EAM (force field) run on monoclinic Al7Ti (No. 10) finished: G_H = 22.89 GPa, Young's modulus (Voigt–Reuss–Hill average) = 61.32 GPa, Poisson's ratio (Hill) = 0.340, longitudinal sound velocity v_l (polycrystalline) = 5.685 km/s, aggregate shear-wave velocity V_S = 2.802 km/s, θ_D from elastic constants = 365.3 K